orthorhombic Hf2ZnC (Cmcm), (001) slab, film thickness 4.5 Å by HSE06 => average DOS within approximately ±0.2 eV of the Fermi level 0.423 states/eV per atom
monoclinic Sc3Bi2Se (C2/m), Pb_Bi (site 2 of 3), 1 in every 12 substituted by rev-vdW-DF2 => average DOS within approximately ±0.4 eV of the Fermi level 0.451 states/eV per atom